Computed values

With PBEsol ΔSCF on r2SCAN geometries, we obtain for Ti on Y's site in cubic Y2O3 (space group Ia-3) (charge +1, on the Y site with 6 O at 2.28 Å, atom: Y with 6 O at 2.24 to 2.37 Å, 3.5 Å from the defect) (remark: such values missed their lab check, which had only other elements) an Y 3d BE shift referenced to the same crystallographic site in the pristine host of 0.35 eV and a ΔE_B(Y 3d) relative to the perfect-crystal Y site average of 0.33 eV.